Computed values

Formula & Symmetry & System & Theory & Remark & Result & expt. \\
\hline
MgCdPb2P4 & I-4 & - & r²SCAN & - & theoretical band gap 0.31 eV & - \\
MnZnSe₂ & P4̄m2, #115 & - & r2SCAN+rVV10 & - & theoretical band gap 1.96 eV & - \\
Al2Tl2SSe3 & P3m1 & -2% biaxial strain in the (0001) plane & HISS & - & theoretical smallest direct gap 1.793 eV; energy relative to the unstrained cell 7.730 meV/atom; mean in-plane stress, positive in tension -2.819 GPa & - \\
MoNiAl & P6̄m2, #187 & - & GGA-PBEsol & - & volume 13.3 Å³/atom & - \\
LuCuIn₃ & I4mm, #107 & - & GGA-PBEsol & - & formation energy -0.16 eV/atom & - \\
SrCa2P2 & P-3m1 & - & r²SCAN & - & highest zone-centre vibration of the computed cell 273.1 cm⁻¹ & - \\
BaSrSn₂S₆ & Amm2, #38 & - & r²SCAN & - & theoretical smallest direct gap 0.416 eV & - \\
Ag₂NiCu & P4/mmm, #123 & - & PET-OMat-S (machine-learned potential) & - & volume 14.4 Å³/atom & - \\
NbVW & P3̄m1, #164 & - & TM & - & volume 15.6 Å³/atom & - \\
BiFeB₂O₆ & R3̄, #148 & fixed YFeB₂O₆ cell & PET-OMat-S (machine-learned potential) & - & lowest optical phonon at the zone centre (negative if imaginary) 115.5 cm⁻¹ & - \\
L21 Zr₂TiAl & - & - & r²SCAN & - & density of states within about 0.2 eV of the Fermi level 0.734 states/eV per atom; mean Fermi velocity 3.077 10⁵ m/s; spin polarisation near the Fermi level -32.05 %; largest spin moment on one atom 1.778 μB & - \\
MgSc₂SnN₄ & I4̄2m, #121 & - & HSE & - & formation energy -1.03 eV/atom & - \\
YTiRu₂ & P4/mmm, #123 & - & HSE & - & formation energy -0.65 eV/atom & - \\
Al₃AsSb₂ & P3m1, #156 & at 1 GPa & WC & - & theoretical band gap 0.41 eV & - \\
InGa3Sb4 & R3m & - & HSEsol+SOC & - & theoretical band gap 0.00 eV & Ga0.75In0.25Sb (alloy, F-43m): band gap 0.5 eV (polycrystal, 300 K, electrical and optical) \\
Sr₂CoRuFe₂Si₄ & C222, #21 & - & r2SCAN+rVV10 & - & formation energy -0.39 eV/atom & - \\
Mg₂CdZn₂Te₅ & I4̄m2, #119 & - & GGA-PBEsol & - & elastic Debye temperature 189.2 K & - \\
Zn₂GeSiN₄ & I4̄2m, #121 & -2% uniaxial deformation along [001] & PET-OMat-S (machine-learned potential) & - & volume 11.0 Å³/atom & - \\
SrAg2GeS3Se & P1 & - & HISS & - & theoretical band gap 1.73 eV & - \\
AgNO₃ & P2₁2₁2, #18 & - & GGA-PBEsol & - & theoretical smallest direct gap 1.942 eV & - \\
SrTiO3 & P21/m & +3% uniaxial strain along [001] & r²SCAN & - & lattice constant a 5.792 Å; lattice constant b 3.816 Å; lattice constant c 8.071 Å; density 3.675 g/cm³; mean distance to the nearest neighbour 1.959 Å; shortest distance from Ti to its first shell of neighbours 1.749 Å & unstrained SrTiO3 (tausonite, cubic perovskite, Pm-3m): density 5.12 g/cm³ \\
Ba₂Ag₂Se₃ & C2/m, #12 & - & HSE & - & volume 28.7 Å³/atom & - \\
Nb₃SeTe₈ & C2/m, #12 & - & r2SCAN+D3(BJ) & without LO-TO splitting & highest zone-center phonon 241 cm-1 & - \\
ScTaO₂ & R3m, #160 & - & r²SCAN & - & volume 11.4 Å³/atom & - \\
MnCo₂Zn₄ & R3̄m, #166 & - & GGA-PBEsol & without LO-TO splitting & highest zone-center phonon 273 cm-1 & - \\
BaV₂PdO₈ & P3̄, #147 & - & SevenNet-l3i5 (machine-learned potential) & without LO-TO splitting & highest zone-center phonon 865 cm-1 & - \\
ZrPd₂Mg & P6₃/mmc, #194 & - & r²SCAN & - & volume 17.9 Å³/atom & - \\
Sr2STe & P4/nmm & - & GGA-PBEsol & without LO-TO splitting & highest zone-center phonon 272 cm-1 & - \\
Rb₂ZnO₂ & I4/mmm, #139 & - & DFT-LDA & - & theoretical band gap 2.08 eV & - \\
Sn₄S₃Te & C2/m, #12 & - & PET-OMAD-S (machine-learned potential) & without LO-TO splitting & highest zone-center phonon 194 cm-1 & - \\
Co₂Zn₂Si & P3̄m1, #164 & - & GGA-PBEsol & - & density of states within about 0.2 eV of the Fermi level 0.572 states/eV per atom; shear modulus (Hill average) 65.75 GPa; Young's modulus (Hill average) 173.5 GPa; elastic constant C11 266.0 GPa; elastic constant C12 144.3 GPa; elastic constant C13 87.16 GPa & - \\
Nb₂CP₂ & C2/m, #12 & - & DFT-LDA & - & volume 13.3 Å³/atom & - \\